DFT results

amorphous Al2O3 with 7.2 F per nm², surface F atom (bonded to Al; accepting an H bond from F; 0.4 Å above the adsorbate-free surface's top heavy atom) beside intact adsorbed HF, coverage 0.90 per nm²; PBEsol ΔSCF on r2SCAN+rVV10 geometries (remark: its lab check passed, but had no case like this; one small patch, and a learned potential made the glass; the surface is metastable, as it has a lower form; at best metastable, as a reacted form is lower; a bond of the surface opens); core-level F 1s binding energy (from the vacuum level of the adsorbate-free surface, calibrated to one measured line) 692.59 eV